Computed values

Q: What does HSE06 give for AcTlTe2 [No. 166]?
A: The calculated least direct gap is 2.27 eV and the calculated band gap with spin-orbit coupling is 1.62 eV.

Task: estimate the r2SCAN+D4 result for a (0001)-oriented surface of copper monotelluride [No. 166].
Answer: surface energy 0.29 J/m2